Calculated properties

According to rev-vdW-DF2, an ordered monolayer of the carboxylic acid C9H18O2 (R-COOH → RCOO* + ½ H2, R = octyl) on bare Al(111) (3.63 molecules per nm², 1 per cell) (remark: this kind of calculation missed its lab check) has a monolayer thickness (from the uncoated surface's top atom to the molecules', not counting H) of 9.2 Å.